Calculated properties

DFT-HSE06 run on interstitial hydrogen in amorphous InGaZnO₄, averaged over 11 sites with the hydroxyl O coordinated by 1 In and 2 Zn, E_F at the CBM, referenced to ½H₂ (remark: a learned potential made the glass; not checked against measurements) finished: energy required to form the defect in charge state +1 = -0.62 eV
r2SCAN+rVV10//rev-vdW-DF2 run on CCCHCO/Co(0001) (remark: the same calculation in rev-vdW-DF2 missed its lab check; its magnetic state may differ from rev-vdW-DF2's) finished: formation energy E_f with respect to gaseous CH₄, H₂O and H₂ = 6.53 eV
RPBE//rev-vdW-DF2 run on atomic Si adsorbed on Si-terminated MnP-type RhSi(011) (axes b < a < c) (remark: the same calculation in rev-vdW-DF2 missed its lab check) finished: energy of formation from SiH₄(g) and H₂(g) = -0.36 eV
optB88-vdW//rev-vdW-DF2 run on Al(N(CH3)2)Cp adsorbed on Al-terminated RuAl(100) (remark: the same calculation in rev-vdW-DF2 missed its lab check) finished: E_form using solid Al and CH₄, NH₃ and H₂ gases as references = 5.55 eV
DFT-r2SCAN run on interstitial Cl in amorphous In-Ga oxide (In:Ga = 2:1), at a site where it rests at charge -1 as a chloride ion, with Cl bonded to Ga at 2.33 Å, In at 2.64 Å, In at 2.92 Å, Fermi level at the conduction band minimum, against ½Cl2 (remark: a learned potential made the glass; not checked against measurements; one site in one model; includes a lasting rearrangement of the glass) finished: energy required to form the defect in charge state -1 = -0.53 eV
r2SCAN+rVV10//rev-vdW-DF2 run on Mo(NH)(OH)Cl₂ adsorbed on the Mo/N-terminated (001) surface of β-Mo₂N (remark: the same calculation in rev-vdW-DF2 missed its lab check; the program warned about an electronic state) finished: formation energy E_f with respect to solid molybdenum and gaseous HCl, NH₃, H₂O and H₂ = -5.53 eV
rev-vdW-DF2 run on atomic Si adsorbed on Ir(211) (remark: this method missed its lab check) finished: energy of formation from SiH₄(g) and H₂(g) = -2.46 eV
RPBE//rev-vdW-DF2 run on adsorbed COOH on Al/Ni-terminated NiAl(110) (remark: the same calculation in rev-vdW-DF2 missed its lab check) finished: formation energy E_f with respect to gaseous H₂O, CH₄ and H₂ = 2.17 eV
DFT-HSE06 run on N-doped amorphous Ga-Zn-O (one N_O, Ga:Zn = 5:1), site: O, original coordination: 3 Ga (1.81, 1.87, 1.96 Å), Fermi level: CBM, reference states: ½N₂ and ½O₂ (remark: a learned potential made the glass; not checked against measurements, and a related check on crystals missed; one site in one model) finished: energy required to form the defect in charge state +1 = 6.39 eV, energy required to form the defect in charge state -1 = 3.10 eV
rev-vdW-DF2 run on CH₃CHCHC* on Al-terminated θ-CuAl₂(001) (remark: this method missed its lab check) finished: energy of formation from CH₄(g) and H₂(g) = 3.62 eV
rev-vdW-DF2 run on Ru(C₂H₅)(CO)/Ru(101̄5) (remark: this method missed its lab check) finished: E_form using solid Ru and CH₄, H₂O and H₂ gases as references = 1.66 eV
RPBE//rev-vdW-DF2 run on CH₂C(CH)CH₂ surface species on an MoSi₂(112) slab (tetragonal, Si-terminated) (remark: the same calculation in rev-vdW-DF2 missed its lab check) finished: energy of formation from CH₄(g) and H₂(g) = 4.72 eV
r2SCAN+rVV10//rev-vdW-DF2 run on adsorbed CH₃C(CH)NCCHN on Al/Co-terminated CoAl(110) (remark: the same calculation in rev-vdW-DF2 missed its lab check; the energy of spin polarization is rev-vdW-DF2's; the slab's lower magnetic state isn't used) finished: formation energy E_f with respect to gaseous CH₄, NH₃ and H₂ = 6.07 eV
HISS run on nitrogen-on-oxygen substitutional defect in amorphous indium-gallium-zinc oxide (In:Ga:Zn molar ratio of 1:3:2), O site, originally CN = 3 with r(O–Ga) = 1.82, 1.88 Å and r(O–Zn) = 1.94 Å, E_C − E_F = 0, w.r.t. ½N₂ and ½O₂ (remark: a learned potential made the glass; not checked against measurements, and a related check on crystals missed; a single hole may be bound too weakly; one site in one model) finished: energy required to form the defect in charge state 0 = 4.71 eV
DFT-HSE06 run on N-doped amorphous In-Ga-O (one N_O, In:Ga = 3:1), 3-site average, defect anion coordination 2 In + 2 Ga, E_F = E_C, chemical potentials from ½N₂ and ½O₂ (remark: a learned potential made the glass; not checked against measurements, and a related check on crystals missed) finished: energy required to form the defect in charge state -1 = 4.01 eV
DD-PBE0 run on fluorine-on-oxygen substitutional defect in amorphous indium-gallium-zinc oxide (In:Ga:Zn molar ratio of 1:4:1), site-averaged, Fermi level at the conduction band minimum (n-type limit), ½F₂ and ½O₂ references (remark: a learned potential made the glass; not checked against measurements; some of its traps are shallow in r2SCAN, and may ionise in a larger cell) finished: energy required to form the defect in charge state -1 = 0.07 eV